DFT results

rhombohedral Sr$_3$MgAl$_8$ (space group R3m, #160), point defect Sr$_{\mathrm{Mg}}^{0}$, 48-atom supercell, referenced to the pure elements by TM (remark: doubtful: it includes the strain energy of another functional's geometry) => formation enthalpy -1.2 eV
trigonal Hf$_6$N$_2$O (space group P-31m, #162), point defect V$_{\mathrm{N}}^{0}$, 27-atom supercell, referenced to the pure elements by r²SCAN (remark: doubtful) => formation enthalpy 3.5 eV
tetragonal TiAg$_3$Zn$_{12}$ (space group P4/mmm, #123), point defect Ti$_{\mathrm{Zn}}^{0}$ (site 5 of 5), 32-atom supercell, referenced to the pure elements by r2SCAN+SOC (remark: doubtful: it includes the strain energy of another functional's geometry) => formation enthalpy 0.2 eV
tetragonal RuPt$_4$Pd (space group P4/mmm, #123), point defect Pt$_{\mathrm{Ru}}^{0}$, 54-atom supercell, referenced to the pure elements by HSE06 (remark: doubtful: it includes the strain energy of another functional's geometry) => formation enthalpy 0.0 eV
trigonal ordered Hf$_{0.75}$Ti$_{0.25}$SeTe (space group P3m1, #156), point defect Ti$_{\mathrm{Te}}^{0}$ (site 2 of 4), 36-atom supercell, referenced to the pure elements by optB88-vdW (remark: doubtful: it includes the strain energy of another functional's geometry) => formation enthalpy 3.2 eV
Sr5Sn3 (space group Fmmm), neutral Sn interstitial, 32-atom cell, Sn-rich by BEEF-vdW (remark: doubtful: it includes the strain energy of another functional's geometry) => formation enthalpy 0.5 eV
rhombohedral LiSr$_3$TaO$_6$ (space group R-3c, #167), point defect V$_{\mathrm{Sr}}^{0}$, 44-atom supercell, referenced to the pure elements by MACE-MPA-0 (machine-learned potential) => formation enthalpy 4.9 eV
tetragonal LaY$_{14}$Zr (space group P4/mmm, #123), point defect Zr$_{\mathrm{i}}^{0}$, 32-atom supercell, referenced to the pure elements by MACE-MPA-0 (machine-learned potential) => formation enthalpy 2.2 eV
tetragonal RuPt$_2$ (space group I4/mmm, #139), point defect V$_{\mathrm{Ru}}^{0}$, 27-atom cell, Ru-rich growth conditions by r2SCAN+SOC => formation enthalpy 0.6 eV
RbEuO2 (space group R-3m), neutral Eu vacancy, 28-atom cell, from the pure elements by PET-OMat-S (machine-learned potential) => formation enthalpy 8.5 eV
trigonal Cd$_2$ZnSSe$_2$ (space group P3m1, #156), point defect V$_{\mathrm{S}}^{0}$ (next to 1 Cd and 3 Zn), 36-atom supercell, referenced to the pure elements by r2SCAN+SOC (remark: doubtful: it includes the strain energy of another functional's geometry) => formation enthalpy 3.2 eV
MgHfPt2Bi2 (space group Fdd2), neutral Pt-on-Mg antisite, 24-atom cell, from the pure elements by r²SCAN => formation enthalpy 2.6 eV
monoclinic Y$_4$C$_2$Te (space group P2$_1$/m, #11), point defect V$_{\mathrm{C}}^{0}$, 28-atom supercell, referenced to the pure elements by r²SCAN => formation enthalpy 1.3 eV
MgPb2SSe2 (space group P3m1), neutral Mg vacancy, 24-atom cell, from the pure elements by PBEsol => formation enthalpy 3.5 eV
rhombohedral tristrontium dibismuthide (Sr$_3$Bi$_2$) (space group R-3c, #167), point defect H$_{\mathrm{i}}^{0}$, 30-atom cell, Bi-rich growth conditions by MACE-MPA-0 (machine-learned potential) => formation enthalpy 0.0 eV
rhombohedral ScZr$_4$Se$_8$ (space group R-3m, #166), point defect V$_{\mathrm{Se}}^{0}$ (4-fold site), 26-atom supercell, referenced to the pure elements by PBEsol => formation enthalpy 3.7 eV
monoclinic Hf$_2$Ti$_4$In$_3$ (space group C2/m, #12), point defect Hf$_{\mathrm{Ti}}^{0}$ (next to 1 Hf, 6 In and 5 Ti), 27-atom supercell, referenced to the pure elements by MACE-MPA-0 (machine-learned potential) => formation enthalpy 0.0 eV
Mg5Sc4 (space group I4/mmm), neutral Mg vacancy (next to 6 Mg and 6 Sc), 27-atom cell, Sc-rich by r2SCAN+rVV10 => formation enthalpy 1.5 eV
tetragonal TaNb$_2$W$_5$ (space group I4/mmm, #139), point defect V$_{\mathrm{Nb}}^{0}$, 32-atom supercell, referenced to the pure elements by HSE06 (remark: doubtful: it includes the strain energy of another functional's geometry) => formation enthalpy 5.7 eV
monoclinic Cs$_4$AuCuAs$_2$ (space group C2/m, #12), point defect V$_{\mathrm{Au}}^{0}$, 32-atom supercell, referenced to the pure elements by r²SCAN => formation enthalpy 1.7 eV
tetragonal La$_2$Ir$_3$PtSn$_4$ (space group P-4m2, #115), point defect Pt$_{\mathrm{i}}^{0}$, 30-atom supercell, referenced to the pure elements by HSE06 (remark: doubtful: it includes the strain energy of another functional's geometry) => formation enthalpy 0.2 eV
monoclinic RbKAgP (space group P2$_1$/m, #11), point defect Li$_{\mathrm{i}}^{0}$, 32-atom supercell, referenced to the pure elements by PBEsol (remark: doubtful) => formation enthalpy 1.3 eV
MoO3 (space group P1), neutral O vacancy (site 9 of 12), 32-atom cell, Mo-rich by mBEEF (remark: doubtful: it includes the strain energy of another functional's geometry) => formation enthalpy 0.9 eV
orthorhombic OsGa$_2$ (space group Fddd, #70), point defect V$_{\mathrm{Ga}}^{0}$, 36-atom cell, Ga-rich growth conditions by AM05 (remark: doubtful: it includes the strain energy of another functional's geometry) => formation enthalpy 3.1 eV
orthorhombic Hf$_2$TiNi$_4$Si$_4$ (space group Immm, #71), point defect Si$_{\mathrm{Ni}}^{0}$, 33-atom supercell, referenced to the pure elements by PBEsol => formation enthalpy 1.6 eV
monoclinic ordered Ge$_{0.875}$Si$_{0.125}$ (space group Pm, #6), point defect V$_{\mathrm{Si}}^{0}$, 32-atom cell, Si-rich growth conditions by HSE06 (remark: doubtful: it includes the strain energy of another functional's geometry) => formation enthalpy 3.1 eV
orthorhombic Al$_3$PAsSb (space group C222, #21), point defect P$_{\mathrm{As}}^{0}$, 72-atom supercell, referenced to the pure elements by HSE06 (remark: doubtful: it includes the strain energy of another functional's geometry) => formation enthalpy -0.1 eV
rhombohedral KBa$_2$TlI$_6$ (space group R3, #146), point defect V$_{\mathrm{Ba}}^{0}$ (site 2 of 2), 30-atom supercell, referenced to the pure elements by BEEF-vdW (remark: doubtful: it includes the strain energy of another functional's geometry) => formation enthalpy 6.5 eV
orthorhombic ordered Sn$_{0.75}$Ge$_{0.25}$O$_2$ (space group Pmmm, #47), point defect V$_{\mathrm{O}}^{0}$ (site 4 of 4), 24-atom supercell, referenced to the pure elements by r²SCAN => formation enthalpy 4.6 eV
monoclinic Ga$_3$Al$_3$PAs$_5$ (space group Pm, #6), point defect Al$_{\mathrm{i}}^{0}$, 24-atom supercell, referenced to the pure elements by r²SCAN (remark: doubtful) => formation enthalpy 3.1 eV
monoclinic InAl$_2$Sb$_3$ (space group Pm, #6), point defect V$_{\mathrm{In}}^{0}$ (site 2 of 2), 24-atom supercell, referenced to the pure elements by PET-OMat-S+D3(BJ) (machine-learned potential) => formation enthalpy 2.3 eV
Ba3MgTaNbO9 (space group P3m1), neutral Ba vacancy (site 2 of 3), 30-atom cell, from the pure elements by BLYP (remark: doubtful: it includes the strain energy of another functional's geometry) => formation enthalpy 8.5 eV